First-principles data

Task: estimate the LDA result for neutral Cu at an interstitial site in tetragonal ordered Hf0.5Zr0.5O2 in P-4m2 (24-atom cell) (remark: doubtful).
Answer: net spin moment of the cell 0.054 μB and largest spin moment on one atom 0.005 μB

Task: estimate the WC result for substitutional vanadium on the Ti site in C15 Co2Ti (1 in 8) (remark: doubtful).
Answer: net spin moment of the cell 0.014 μB

Q: What does PBE+D3(BJ) give for substitutional C on the N site (site 5 of 6) in trigonal AlGa2N3 in P3m1 (16.7% C) (remark: doubtful)?
A: The net spin moment of the cell is 0.210 μB and the largest spin moment on one atom is 0.062 μB.

Task: estimate the PBEsol result for a neutral Ce-on-Al antisite defect in MgCu2-type cerium dialuminide (24-atom cell).
Answer: net spin moment of the cell 5.099 μB and largest spin moment on one atom 0.487 μB

Q: What does PBE give for substitutional Si on the As site in rhombohedral ordered InP0.75As0.25 in R3m (1 in 4) (remark: doubtful: the moment doesn't fit the electron count, so bands are partly filled on this k-mesh)?
A: The net spin moment of the cell is 0.556 μB and the largest spin moment on one atom is 0.068 μB.

Task: estimate the PBE result for a neutral Zn vacancy (site 1 of 2) in Mg3CdZn2O6 in P3m1 (36-atom cell) (remark: doubtful: the moment doesn't fit the electron count, so bands are partly filled on this k-mesh).
Answer: net spin moment of the cell 1.886 μB and largest spin moment on one atom 0.354 μB

Q: What does BLYP give for substitutional Nb on the Sn site (next to 3 S and 3 Se) in rhombohedral ordered SnS1.25Se0.75 in R3m (1 in 8) (remark: doubtful: the moment doesn't fit the electron count, so bands are partly filled on this k-mesh)?
A: The net spin moment of the cell is 0.778 μB and the largest spin moment on one atom is 0.470 μB.

Task: estimate the PBE result for the neutral O vacancy (site 6 of 8) in monoclinic VTiHf2O8 in Pm (24-atom cell).
Answer: net spin moment of the cell 1.999 μB and largest spin moment on one atom 1.169 μB